| Formula | Case | Functional | Remark | Fermi level above the monoclinic HfO<sub>2</sub> VBM at which charge states +2 and +1 have equal formation energy [eV] |
|---|---|---|---|---|
| Si on Hf's site near the interface of monoclinic HfO2(001) on amorphous SiO2 | depth 0.4 Å into m-HfO<sub>2</sub> measured from interface 2, 7 O neighbours | TASK | one site in one model; a metastable level in HSE06; includes a wider rearrangement of the stack; involves a charge at which the stack's own anions bond to each other; the same calculation in HSE06 missed its lab check | 0.56 |